Computed values

r²SCAN gives PtCo₄Mn₃ in P4̄m2 (remark: doubtful) a formation energy from the elements of -0.13 eV atom⁻¹.

AM05 gives Sn₃Co₂Fe₃ in R3m (under an applied pressure of 3 GPa) a total magnetic moment per atom of 0.80 μB per atom.

GGA-PBEsol gives NiTa₃ in Cmmm (under an applied pressure of 8 GPa) a volume per atom of 15.3 Å³/atom.

GGA-PBEsol predicts that ZnIr₃V₂ in P4/mmm has a N(E) within ~0.2 eV of E_F of 0.894 states/eV per atom.